{"compound": "second intermediate in the aqueous cleavage of the Si-As bond of SiF3-AsH2 (a cluster model of arsenic-doped silicon) by HF", "system": "3 further explicit waters, etchant at 1 mol/L, associative path; at this point: adduct", "method": "B3LYP-D4/C-PCM", "interatomic distance r(Si-As) for the bond to the departing group [Å]": 2.450, "new Si–O bond length [Å]": 2.030, "entering group–reaction centre–leaving group bond angle [deg]": 90}